Calculated properties

Crystal, Space group, System, Theory, Remark, Result
gaseous Ni(NH3), -, name: amminenickel, binary-encounter-Bethe (BEB) theory on G0W0 levels//ωB97X-D3(BJ), not checked against measurements; a ground state's spin is unsure; spin-contaminated, total EI cross section (50 eV) 9.35 Å²; total EI cross section (70 eV) 9.74 Å²; total EI cross section (100 eV) 9.65 Å²; total EI cross section (200 eV) 8.33 Å²; total EI cross section (500 eV) 5.51 Å²; total EI cross section (1000 eV) 3.56 Å²
[Cr(C4H5O6)(H2O)4]2+ cation in aqueous media, -, "octahedral, quartet, ligand bound by 1 alcohol OH and 1 carboxyl O, protonated at alcohol O, carboxyl O and coordinated alcohol O; ligand, in any protonation state: L-tartrate", ωB97M-V/SMD//B3LYP-D4 with no outer waters, -, highest occupied MO energy -10.751 eV; LUMO level (possibly a diffuse orbital) -0.247 eV; solvation energy ΔE_solv in implicit solvent -998.8 kJ mol⁻¹; μ (center-of-mass origin) 22.15 D
additional yttrium atom in the amorphous W4N matrix, -, "largest interstitial voids as initial sites, relaxed, arithmetic mean over sites", RPBE on r2SCAN geometries, not checked against measurements; a learned potential made the glass, heat of solution relative to bulk Y 0.67 eV
amorphous ternary oxide containing indium and zinc in a mole ratio of 2 to 1, -, "Zn atom (bonded to 4 O; to 5 O without the defect; 2.33 Å from the defect) at interstitial H (charge -1; as a hydroxyl; nearest metals Zn at 2.3 Å, In at 2.5 Å, In at 2.7 Å, In at 2.8 Å and In at 2.9 Å)", r²SCAN, "not checked against measurements; a learned potential made the glass; it may ionize in a larger cell; metals trap two of the electrons, and in HSE06 such forms are almost never as stable as charge +1; without the cell's charged background, about 0.2 eV higher per unit of positive charge; with the core hole its sign may differ", initial-state ΔBE(Zn 1s) vs. the Zn mean in the defect-free film -0.01 eV; initial-state zinc 1s core-electron binding energy minus that of the same atom without the defect 0.02 eV
ferroelectric Pca2_1 Hf0.5Zr0.5O2(001) film sandwiched between Ti-terminated TiN(111) electrodes under short-circuit conditions, -, "8 cation planes thick, ordered alloy, rock-salt TiN strained to fit the film, abrupt single-domain model, polarization counted from cubic fluorite, with Ta in place of the metal of the electrode's first plane at its top interface, polarized toward the top interface, planes counted from the interface that the polarization points away from", r2SCAN+rVV10, not checked against measurements, layer-resolved density of states at E_F for cation layer 1 0.19 per eV per cation; layer-resolved density of states at E_F for cation layer 2 0.0098 per eV per cation; layer-resolved density of states at E_F for cation layer 3 0.0012 per eV per cation; layer-resolved density of states at E_F for cation layer 4 0.00010 per eV per cation; layer-resolved density of states at E_F for cation layer 5 8.6e-05 per eV per cation; layer-resolved density of states at E_F for cation layer 6 0.00085 per eV per cation
a-SnO2 with interstitial H, -, "Δμ = 0 relative to ½H2, E_F = CBM, sample 1 with 156 atoms", DD-PBE0, a learned potential made the glass; not checked against measurements, "site-minimum formation energy, charge +1 -1.49 eV; formation energy at the energetically preferred site for net charge -1, taking only the hydride form for the -1 state 0.39 eV"
non-crystalline In–Ga–Zn oxide with [In]:[Ga]:[Zn] = 2:3:1, -, "O atom (bonded to 2 In and 1 Ga; 2.67 Å from the defect) at an O vacancy holding one H (charge +1; as H on metal; the missing O was bonded to 2 Ga and 1 Zn; nearest metals Ga at 1.7 Å, Ga at 1.7 Å, Zn at 2.6 Å, Ga at 3.5 Å and Zn at 3.5 Å)", LAK on r2SCAN geometries, such values missed their lab check; a learned potential made the glass; includes a lasting rearrangement of the glass, ¹⁷O NMR quadrupolar coupling parameter C_Q 2.41 MHz
NH2NH adsorbed on Rh(211) precovered with 1.7 (Cp) per nm², -, 1.78 nm² cell, RPBE//rev-vdW-DF2, the same calculation in rev-vdW-DF2 missed its lab check on clean surfaces; the search may have missed a lower arrangement of the layer; the clean surface was searched harder than the layer; the clean surface's cell may differ in width, change in adsorption energy relative to the clean surface (positive = weaker binding) 0.08 eV
wurtzite-type GaN with beryllium substituted on 16.7% and germanium on 16.7% of the cation sites, -, "zero external stress, random alloy modelled by one Ga32Be8Ge8N48 SQS", LDA, not checked against measurements, open-circuit longitudinal sound velocity along the c axis 8.37 km s⁻¹
amorphous In-Zn oxide (In:Zn = 5:1), -, "102 O atoms, defect-free, quenched sample 6", r²SCAN, not checked against measurements; a learned potential made the glass, "average initial-state O 1s binding energy shift of the 4 atoms bonded to 2 In and 1 Zn, relative to the average over all O atoms -0.31 eV; average initial-state O 1s binding energy shift of the 6 atoms bonded to 2 In and 2 Zn, relative to the average over all O atoms -0.05 eV; average initial-state O 1s binding energy shift of the 23 atoms coordinated by 3 In, relative to the average over all O atoms -0.28 eV; average initial-state O 1s binding energy shift of the 23 atoms bonded to 3 In and 1 Zn, relative to the average over all O atoms 0.20 eV; average initial-state O 1s binding energy shift of the 42 atoms coordinated by 4 In, relative to the average over all O atoms 0.07 eV; average initial-state O 1s binding energy shift of the 3 atoms bonded to 1 In and 3 Zn, relative to the average over all O atoms 0.15 eV"
solid Mn(C11H21Si2)2 (C11H21Si2 has SMILES C[Si](C)(C)c1cc[c-]([Si](C)(C)C)c1), -, "molecular crystal, space group P21/c, 4 formula units per primitive cell", r2SCAN+rVV10//rev-vdW-DF2, the same calculation in rev-vdW-DF2 missed its lab check on differences between like compounds, static sublimation energy without vibrational contributions 144.5 kJ mol⁻¹; heat of sublimation at 298 K (approximated as static energy − 2RT) 139.6 kJ mol⁻¹
the transition state of the gas-phase ligand exchange Al(CH3)2Cl + Si(CH3)3(N(CH3)2) → Al(N(CH3)2)(CH3)Cl + Si(CH3)4, -, singlet path, ωB97X-D3(BJ), -, bond-forming Si···C distance 2.25 Å; MBO of the forming Si–C bond 0.54
"In2O3:Se (Ia-3, [Se] = 9.5×10²⁰ cm⁻³, 3.12% of In sites)", -, "uncharged dopants in a regular array, each next to 6 oxygen atoms, r2SCAN lattice as before doping, point symmetry 1 at the dopant, SOC ignored", HSE06 on r2SCAN geometries, "this method missed its lab check; another form is close in energy, and other methods may prefer it", Fermi level position with respect to the valence band edge (E_F − E_v) 3.751 eV; energy upshift ΔE of the fundamental absorption edge 1.176 eV; electron conductivity effective mass 0.389 m_e; unscreened Drude plasma energy 1.84 eV
interstitial H near the interface of amorphous Al2O3 on bixbyite In2O3(001), -, "1.2 Å into the amorphous Al2O3 from interface 1, bonded to 1 O at charge +1, bonded to 2 In at charge -1", HSE, one site in one model; its depth differs with its charge, "net spin moment, q = -1 0.00 μ_B; d_min of the H atom (bond to In, q = -1) 1.854 Å; IAO charge of the H atom, charge state -1 -0.22 e"
Si2H6* → 2 SiH3* on N(CH3)2-precovered Mo(321) (3.6 N(CH3)2/nm²), -, simulation cell of 1.11 nm² in the surface plane, rev-vdW-DF2, "this method missed its lab check on clean surfaces' barriers; an adsorbed state may be short-lived; only a state on top of the layer, and a chemisorbed one may have been missed; it may split as it lands; the layer rearranges into a higher form than its reference, and a lower one may exist; getting through the layer probably has a higher barrier; only an estimate, as no saddle converged; the top lies below the separated reactants or products", activation energy from the adsorbed reactant -0.03 eV
hafnon (hafnium(IV) silicate), -, "vacancy-Ti pair (V(O)–Ti(Hf)), charge +1, spin 1/2, about Cs symmetry, nucleus: O with 1 Si at 1.62 Å, 1 Ti at 2.02 Å and 1 Hf at 2.20 Å, 2.02 Å from the atom with the most spin", r2SCAN on HSE06 geometries, -, spin-up minus spin-down electron count in the atom's Voronoi cell 0.014 electrons
amorphous ternary oxide containing gallium and zinc in a mole ratio of 2 to 1, -, "O atom (bonded to 2 Ga; 3.61 Å from the defect) at interstitial H (charge -1; as H on metal; nearest metals Zn at 1.6 Å, Ga at 1.8 Å, Ga at 2.9 Å, Zn at 3.1 Å and Zn at 3.2 Å)", r²SCAN, such values missed their lab check; a learned potential made the glass; usually not the lowest form at this charge, ¹⁷O NMR quadrupolar coupling parameter C_Q -6.74 MHz; EFG asymmetry parameter η 0.41
H2O adsorbed on Ir(211) precovered with 1.6 (EtCp) per nm², -, 1.82 nm² cell, rev-vdW-DF2, this method missed its lab check on clean surfaces, E_ad (negative = bound) -0.63 eV
the reaction HCl* → Cl* + H* on Si-terminated tetragonal WSi2(112) precovered with 7.2 N per nm², -, 1.24 nm² cell, harmonic transition-state theory on optB88-vdW//rev-vdW-DF2, the same calculation in rev-vdW-DF2 missed its lab check on clean surfaces' barriers; the surface itself rearranges; an adsorbed state may be short-lived; the saddle has no imaginary mode on a rigid slab, log10 k_f(200 °C) in s⁻¹ 11.2; log10 k_f(300 °C) in s⁻¹ 11.2; log10 k_f(400 °C) in s⁻¹ 11.3
SiO2/GaN (polar faces), -, O atom (bonded to 2 Si at 1.60 to 1.62 Å with an angle of 153°; 3.3 Å from the defect's centre; 3.0 Å into the amorphous SiO2 from the interface at the Ga face (0001) of GaN) at a Ga dangling bond (backed by three N) with added F (charge 0; at the interface at the Ga face (0001) of GaN) in a stack, HSE, one small model of the interface, IAO partial charge on O in the ground state -0.91 e
β-Si3N4(0001) with 6.0 NH2 and 6.0 NH per nm², -, "reaction N-WCl4* + NH3 + NH3 → N-WCl3(NH2)* + NH3·HCl (co-reactant's ligand exchange; following N-H* + WCl5 → N-WCl4* + HCl; the grafted W is bonded to one N of the surface; one surface proton has also moved), 1.50 nm² cell", transition-state theory on ωB97M-V//r2SCAN+rVV10, r2SCAN+rVV10 missed its lab check on barriers; the products lie above the transition state, log10(k/s⁻¹) from the adsorbed state at 100 °C -4.0; log10(k/s⁻¹) from the adsorbed state at 200 °C -0.6; log10(k/s⁻¹) from the adsorbed state at 300 °C 1.7; log10(k/s⁻¹) from the adsorbed state at 400 °C 3.2
monoclinic-phase HfO2(001) capacitor with Ti3AlC(001) electrodes, -, Hf atom (bonded to 5 O at 1.95 to 2.43 Å; 4.1 Å from the defect's centre; 2.7 Å into the monoclinic HfO2(001) from the electrode's outer plane) at a Ti vacancy (in the electrode's outer plane) in a stack, r2SCAN ΔSCF, "atoms' shifts narrowly missed their lab check; one small model of the interface; atoms move off their sites; the stack's own moments are left out; without the defect, a final state screened by an electron from the metal, up to 1 eV under the poorly screened one; a final state screened by an electron from the metal, up to 1 eV under the poorly screened one; the frozen core made Hf's shifts 21% too large in test molecules", Hf 4f binding energy shift with respect to the same atom without the defect 0.01 eV
vapor-phase conversion of In(C2H5)Cl2 and Zn(C2H5)2 into In(C2H5)2Cl and Zn(C2H5)Cl by exchange of ligands, -, -, r2SCAN-D4//ωB97X-D3(BJ), not checked against measurements, molar reaction enthalpy Δ_rH at T = 298 K -33.4 kJ mol⁻¹
"Hf0.75Zr0.25O2 in the tetragonal P42/nmc structure with Mg replacing 3.12% of the cations, charge-balanced by vacancies on 1.56% of the O sites", -, "zero external stress, random alloy modelled by one Hf23Zr8MgO63 SQS", r2SCAN+rVV10, not checked against measurements, bulk modulus (Voigt–Reuss–Hill average) 134 GPa; modulus of rigidity (Hill average) 44 GPa
the gas-phase ion-pair formation e⁻ + LaCl3(PMe3) → LaCl3⁻ + PMe3⁺ + e⁻, -, -, ωB97M-V//ωB97X-D3(BJ), not checked against measurements, minimum energy thermochemically required for the reaction at 0 K 7.66 eV
amorphous In-Ga-Zn oxide (In:Ga:Zn = 1:3:6), -, metal with a share of the trapped electrons at an O vacancy holding one H (charge -1; with two electrons trapped on metals), LAK ΔSCF on r2SCAN geometries, not checked against measurements; a learned potential made the glass; most sites may ionize in a larger cell; some sites include a lasting rearrangement of the glass; most sites are probably less stable than at charge +1, 1σ of the Zn 2p CLS (N = 21 sites with Zn as that atom) 0.29 eV
O vacancy with added 2 H near the interface of SiO2 on Si0.5Ge0.5(001) strained to Si, -, "Si0.5Ge0.5 side of interface 1, d = 0.3 Å", r²SCAN, one site in one model; this method missed its lab check, "relaxed Si-H bond length, charge 0 1.479 Å; harmonic wavenumber of the Si-H stretching vibration for charge state 0 2227 1/cm; anharmonic Si–H stretch-mode frequency at charge state 0 2159 1/cm; Si-D stretch frequency in the harmonic approximation, charge state 0 1603 1/cm; anharmonic Si-deuterium stretching vibrational frequency in the 0 charge state 1567 1/cm"
wurtzite gallium mononitride, -, "N-B pair (N(i)–B(Ga)), charge -1, Cs symmetry, local vibrational mode: the 5th highest of 10", r²SCAN, may lie within the host's longitudinal optical band, fraction of the mode's kinetic energy on one N atom 1.65 Å from the defect B atom 0.41; fractional contribution to the kinetic energy of the mode from one nitrogen atom located 1.48 Å from the defect nitrogen 0.21; fraction of the mode's kinetic energy localized on the defect's B atom 0.10; fraction of the mode's kinetic energy localized on the defect's N atom 0.07; fraction of the mode's kinetic energy on one N atom 1.69 Å from the defect B atom 0.06; fraction of the mode's kinetic energy on one N atom 1.70 Å from the defect B atom 0.05
As vacancy near the interface of pseudomorphic In0.5Ga0.5As on InP(001), -, "0.8 Å into the In0.5Ga0.5As from interface 1, at a site bonded to 1 Ga + 3 In, Fermi level at the VBM of In0.5Ga0.5As, against grey As", r²SCAN, one site in one model; not checked against measurements, E_f (q = +3) 3.40 eV; E_f (q = +2) 3.09 eV; E_f (q = +1) 2.36 eV; E_f (q = 0) 2.80 eV; E_f (q = -1) 3.14 eV
cobalt monosilicide, "P213, no. 198", "self-supporting film (orientation (100), thickness 1.75 nm), 32-atomic-layer slab, both surfaces Co/Si-terminated and cut 0.87 Å above the next Co/Si layer, ordered O adlayer on the top surface at 5.2 atoms/nm²", PBEsol on rescaled r2SCAN geometries, this method missed its lab check on elements' work functions, WF (avg. of top and bottom faces) 4.95 eV
gas-phase dissociative electron attachment e⁻ + NbCl4(OtBu) → NbCl4⁻ + OtBu, -, -, r2SCAN-D4//ωB97X-D3(BJ), not checked against measurements, minimum energy thermochemically required for the reaction at 0 K 1.04 eV
wurtzite aluminium nitride, -, "Ga-Ca pair (Ga(Al)–Ca(Al)), charge +1, spin 1, about C1 symmetry, nucleus: N with 2 Al at 1.90 to 1.93 Å, 1 Ga at 1.95 Å and 1 Ca at 2.22 Å, with the most spin", r2SCAN on HSE06 geometries, -, quadrupolar coupling constant C_Q for nitrogen-14 4.32 MHz; spin-up minus spin-down electron count in the atom's Voronoi cell 0.694 electrons